First-principles data

Formula	Space group	Method	Remark	Energy of mixing from Al5N3As2 and Ga5N3As2 in the C2 structure [meV/atom]
AlGa4N3As2	P1	PBE0	doubtful: it includes the strain energy of another functional's geometry	-18.65